Cs4OCl2 (I4/mmm) | WC (remark: doubtful: it includes the strain energy of another functional's geometry) | formation energy -1.56 eV/atom
Ga2Al2PBi3 (R3m) | r2SCAN | formation energy -0.05 eV/atom
YGaAl2 (P4/mmm) | HSE06 | formation energy -0.50 eV/atom
MgSnP2 (I-42d) | PBEsol | formation energy -0.30 eV/atom